DFT results

* wurtzite CdTe(10-10) surface, film 15.9 angstroms in thickness: DFT-PBEsol mean nearest-neighbor separation 2.768 angstrom, geometric slab thickness excluding atomic radii 13.72 angstrom, minimum atomic pair distance r_min 2.691 angstrom